Ti₂PbSr₃O₉ (space group P-3m1) by MACE-MPA-0 (machine-learned potential) → mean atomic volume 13.3 Å3/atom
cobalt phosphoselenide (space group P2₁/c), +2.4% biaxial strain in the (100) plane by r2SCAN → mean atomic volume 15.5 Å3/atom